DFT results

Task: estimate the rev-vdW-DF2 result for the reaction Ni(iPr-amd)2* → Ni(CH3CH(CH3)NC(CH2)NCH(CH3)CH3)(iPr-amd)* + H* on Ni/Si-terminated NiSi(111) precovered with 0.6 iPr-amd per nm² (1.54 nm² cell, iPr-amd: N,N'-diisopropylacetamidinate).
Answer: d$_{TS}$(C-H), breaking bond 1.66 Å, magnitude of the imaginary frequency at the transition state in the rigid-slab approximation 420 cm-1, net Bader charge of the adsorbate at the transition state -1.52 e and ZPE difference between transition state and initial state -0.17 eV

Task: estimate the rev-vdW-DF2 result for the reaction Ni(iPr-dad)2* → Ni(CH3CH(CH2)NCHCHNCH(CH3)CH3)(iPr-dad)* + H* on Al-terminated NiAl(100) (iPr-dad: 1,4-diisopropyl-1,4-diazabutadiene).
Answer: d$_{TS}$(C-H), breaking bond 1.55 Å, magnitude of the imaginary frequency at the transition state in the rigid-slab approximation 1372 cm-1, net Bader charge of the adsorbate at the transition state -3.10 e and ZPE difference between transition state and initial state -0.19 eV

Task: estimate the rev-vdW-DF2 result for the reaction chd* → cyclo[CH2CHCHCHCHCH]* + H* on Mo(110) precovered with 1.1 PhMe per nm² (1.75 nm² cell, chd: 1,3-cyclohexadiene).
Answer: d$_{TS}$(C-H), breaking bond 1.48 Å, magnitude of the imaginary frequency at the transition state in the rigid-slab approximation 847 cm-1, net Bader charge of the adsorbate at the transition state -1.04 e and ZPE difference between transition state and initial state -0.10 eV

Q: What does rev-vdW-DF2 give for the elementary step CH$_{3}$CH$_{2}$C* + * → CH$_{3}$CHC* + H* on Ir(100)?
A: The d$_{TS}$(C-H), breaking bond is 1.53 Å, the magnitude of the imaginary frequency at the transition state in the rigid-slab approximation is 727 cm-1, the net Bader charge of the adsorbate at the transition state is -0.27 e and the ZPE difference between transition state and initial state is -0.15 eV.

Task: estimate the rev-vdW-DF2 result for the reaction Rh(Cp)* → Rh(cyclo[CCHCHCHCH])* + H* on Si-terminated MnP-type RhSi(011) (axes b < a < c) precovered with 15.2 Si per nm² (1.58 nm² surface supercell) (remark: the surface itself rearranges).
Answer: d$_{TS}$(C-H), breaking bond 1.50 Å, magnitude of the imaginary frequency at the transition state in the rigid-slab approximation 1101 cm-1, net Bader charge of the adsorbate at the transition state -2.04 e and ZPE difference between transition state and initial state -0.18 eV

Task: estimate the rev-vdW-DF2 result for the reaction Ru(Me-amd)2(CO)2* + O* → Ru(CH3NC(CH3)NCH2)(Me-amd)(CO)2* + OH* on Ru(0001) precovered with 5.0 O per nm² (1.59 nm² cell, Me-amd: N,N'-dimethylacetamidinate).
Answer: d$_{TS}$(C-H), breaking bond 1.35 Å, transition-state H–O distance for the bond being formed 1.36 Å, magnitude of the imaginary frequency at the transition state in the rigid-slab approximation 1450 cm-1, net Bader charge of the adsorbate at the transition state -1.30 e and ZPE difference between transition state and initial state -0.12 eV

Task: estimate the rev-vdW-DF2 result for the reaction Ru(dmbd)(CO)3* → Ru(CH3C(CH2)C(CH2)CH2)(CO)3* + H* on Al-terminated RuAl(100) precovered with 1.2 dmbd per nm² (1.61 nm² cell, dmbd: 2,3-dimethylbutadiene) (remark: the barrier may be far too high, as the path may not begin at the reactant's lowest pose).
Answer: d$_{TS}$(C-H), breaking bond 1.70 Å, magnitude of the imaginary frequency at the transition state in the rigid-slab approximation 624 cm-1, net Bader charge of the adsorbate at the transition state -1.69 e and ZPE difference between transition state and initial state -0.20 eV

Task: estimate the rev-vdW-DF2 result for the reaction Co(acac)3* → Co(CH3C(O)CHC(CH2)O)(acac)2* + H* on Si-terminated CoSi2(111) precovered with 4.0 I per nm² (1.49 nm² cell, acac: acetylacetonate).
Answer: d$_{TS}$(C-H), breaking bond 1.65 Å, magnitude of the imaginary frequency at the transition state in the rigid-slab approximation 1143 cm-1, net Bader charge of the adsorbate at the transition state -0.46 e and ZPE difference between transition state and initial state -0.18 eV

Q: What does rev-vdW-DF2 give for the reaction dmap* → CH3N(CH3)CH2C(CH3)O* + H* on Al/Cu-terminated θ-CuAl2(101) (dmap: 1-dimethylamino-2-propoxide) (remark: the barrier may be too low, as DFT didn't follow the whole path)?
A: The d$_{TS}$(C-H), breaking bond is 2.13 Å, the magnitude of the imaginary frequency at the transition state in the rigid-slab approximation is 123 cm-1, the net Bader charge of the adsorbate at the transition state is -1.02 e and the ZPE difference between transition state and initial state is -0.21 eV.

Q: What does rev-vdW-DF2 give for the reaction Co(iPr-amd)2* → Co(CH3CH(CH3)NC(CH3)NC(CH3)CH3)(iPr-amd)* + H* on Co/Si-terminated CoSi(100) precovered with 5.1 Cl per nm² (1.56 nm² cell, iPr-amd: N,N'-diisopropylacetamidinate)?
A: The d$_{TS}$(C-H), breaking bond is 1.76 Å, the magnitude of the imaginary frequency at the transition state in the rigid-slab approximation is 268 cm-1, the net Bader charge of the adsorbate at the transition state is 0.78 e and the ZPE difference between transition state and initial state is -0.14 eV.

Q: What does rev-vdW-DF2 give for the reaction Ti(CH3)Cl3* → Ti(CH2)Cl3* + H* on Al-terminated γ-TiAl(110) precovered with 8.8 Cl per nm² (1.37 nm² surface supercell) (remark: the layer has a lower arrangement that the search missed; the surface itself rearranges; counts from the reactant's rearranged layer; the search may have missed a lower arrangement of the layer; may include a further rebuilding of the surface; the layer is metastable)?
A: The d$_{TS}$(C-H), breaking bond is 1.61 Å, the magnitude of the imaginary frequency at the transition state in the rigid-slab approximation is 1370 cm-1, the net Bader charge of the adsorbate at the transition state is -1.04 e and the ZPE difference between transition state and initial state is -0.20 eV.

Q: What does rev-vdW-DF2 give for the reaction CHCHCHCHC* → CCHCHCHC* + H* on Si-terminated Mo5Si3(110)?
A: The d$_{TS}$(C-H), breaking bond is 1.66 Å, the magnitude of the imaginary frequency at the transition state in the rigid-slab approximation is 828 cm-1, the net Bader charge of the adsorbate at the transition state is -2.21 e and the ZPE difference between transition state and initial state is -0.14 eV.

Q: What does rev-vdW-DF2 give for the reaction NiCp(NO)* → Ni(cyclo[CCHCHCHCH])(NO)* + H* on Ni-terminated δ-Ni2Si(100) (axes b < a < c) precovered with 4.8 I per nm² (1.05 nm² cell)?
A: The d$_{TS}$(C-H), breaking bond is 1.74 Å, the magnitude of the imaginary frequency at the transition state in the rigid-slab approximation is 713 cm-1, the net Bader charge of the adsorbate at the transition state is -0.16 e and the ZPE difference between transition state and initial state is -0.15 eV.

Task: estimate the rev-vdW-DF2 result for the reaction Ti(C6H6)2* → Ti(cyclo[CCHCHCHCHCH])(C6H6)* + H* on Si/Ti-terminated C54-TiSi2(131) (axes a < b < c) (remark: the barrier may be too low, as DFT didn't follow the whole path).
Answer: d$_{TS}$(C-H), breaking bond 1.69 Å, magnitude of the imaginary frequency at the transition state in the rigid-slab approximation 494 cm-1, net Bader charge of the adsorbate at the transition state -0.55 e and ZPE difference between transition state and initial state -0.15 eV

Q: What does rev-vdW-DF2 give for the reaction of adsorbed cyclo[CCH$_{2}$CH$_{2}$CHCHCH$_{2}$CH$_{2}$CH] with adsorbed O to adsorbed cyclo[CCH$_{2}$CH$_{2}$CHCHCH$_{2}$CHCH] and OH on Rh(100)?
A: The d$_{TS}$(C-H), breaking bond is 1.42 Å, the transition-state H–O distance for the bond being formed is 1.41 Å, the magnitude of the imaginary frequency at the transition state in the rigid-slab approximation is 1350 cm-1, the net Bader charge of the adsorbate at the transition state is -0.91 e and the ZPE difference between transition state and initial state is -0.12 eV.

Q: What does rev-vdW-DF2 give for the elementary step CH$_{3}$N(C)CH$_{2}$CH(CH$_{3}$)O* + * → CH$_{3}$N(C)CH$_{2}$C(CH$_{3}$)O* + H* on Ni(111)?
A: The d$_{TS}$(C-H), breaking bond is 1.59 Å, the magnitude of the imaginary frequency at the transition state in the rigid-slab approximation is 923 cm-1, the net Bader charge of the adsorbate at the transition state is -0.71 e and the ZPE difference between transition state and initial state is -0.21 eV.